Calculated properties

Q: What does r²SCAN give for an O atom (bonded to 1 In, 1 Ga and 1 Zn; 2.96 Å from the defect) at interstitial H (charge +1; as a hydroxyl; nearest metals Zn at 2.4 Å, Ga at 2.4 Å, Zn at 2.6 Å, In at 2.7 Å and Ga at 3.3 Å) in amorphous In-Ga-Zn-O (In:Ga:Zn = 1:1:4) (remark: not checked against measurements; a learned potential made the glass; includes a lasting rearrangement of the glass; without the cell's charged background, about 0.2 eV higher per unit of positive charge; with the core hole its sign may differ)?
A: The initial-state chemical shift of the O 1s binding energy from its mean in the defect-free film is -0.04 eV and the defect-induced initial-state shift in the O 1s binding energy of the same atom is 0.17 eV.

Q: What does ωB97M-V//ωB97X-D3(BJ) give for BHBr2 + SiH4 → BH2Br + SiH3Br (gas-phase ligand exchange) (remark: not checked against measurements)?
A: The enthalpy change of the reaction at 298 K is -7.5 kJ/mol, the Gibbs free energy change for the reaction at 100 °C and 1 bar is -12.2 kJ/mol, the Gibbs free energy change for the reaction at 200 °C and 1 bar is -13.5 kJ/mol, the Gibbs free energy change for the reaction at 300 °C and 1 bar is -14.8 kJ/mol and the Gibbs free energy change for the reaction at 400 °C and 1 bar is -16.1 kJ/mol.

Q: What does r²SCAN give for a phosphorus substitutional on ruthenium in B2 RuAl [Pm-3m, no. 221] (remark: not checked against measurements)?
A: The lowest principal elastic dipole moment (positive sign: defect expands the lattice) is 2.4 eV, the median of the three elastic dipole tensor eigenvalues (positive when the crystal tends to expand) is 2.4 eV and the P_1 (elastic dipole principal values ordered P_1 ≥ P_2 ≥ P_3, positive for dilatation of the crystal) is 3.0 eV.

Task: estimate the binary-encounter-Bethe (BEB) theory on G0W0 levels//ωB97X-D3(BJ) result for gaseous Te(SH)2 (name: bis(sulfanyl)tellurium) (remark: not checked against measurements).
Answer: electron kinetic energy at the ionisation cross-section peak (E_peak) 56 eV